We ran B3LYP-D4/C-PCM with no outer waters on [Sc(SO$_{4}$)(H$_{2}$O)$_{5}$]⁺ in aqueous solution (pentagonal bipyramidal, singlet, ligand bound by 2 sulfuryl O; ligand, in any protonation state: sulfate) and found that its bond length from Sc to the ligand's sulfuryl O is 2.146 Å, its shortest scandium–water bond length is 2.166 Å and its longest Sc–water bond distance is 2.223 Å.